Calculated properties

| crystal | case | functional | remark | net number of W atoms deposited per unit area per cycle at 100 °C [atoms/nm²] | net number of W atoms deposited per unit area per cycle at 300 °C [atoms/nm²] | net number of W atoms deposited per unit area per cycle at 400 °C [atoms/nm²] |
|---|---|---|---|---|---|---|
| thermal ALD cycle WOF₄ / purge / SiH(CH₃)₃ / purge for W on W(110) | doses: 10 Pa for 2 s then 100 Pa for 10 s, with 5 s purges | a mean-field microkinetic model on optB88-vdW//rev-vdW-DF2 (worse than guessing on published processes) | this model missed its lab check; saturation is unsure, as dense layers rebuild the surface; no growth of W, with solid C favoured; that may be false, as this functional puts deposition too far uphill | 0.00 | 0.00 | 0.00 |